DFT results

compound	system	theory	remark	trap energy E$_T$ − E$_V$ for the -1/-2 transition, with respect to the a-La$_2$O$_3$ valence band [eV]	E$_C$ − E$_t$ (-1/-2, a-La$_2$O$_3$) [eV]	trap energy E$_T$ − E$_V$ for the -1/-2 transition, with respect to the a-SiO$_2$ valence band [eV]	E$_C$ − E$_t$ (-1/-2, a-SiO$_2$) [eV]
O_i near the a-La$_2$O$_3$/a-SiO$_2$ interface	5.3 Å into the amorphous La2O3 from interface 1, bonded to 3 La + 1 O at charge +2, bonded to 4 La at charge -2	HSE06	one site in one model; a metastable level; includes a wider rearrangement of the stack; the defect moves or rebonds away from this site; this method missed its lab check	1.08	3.65	3.22	4.25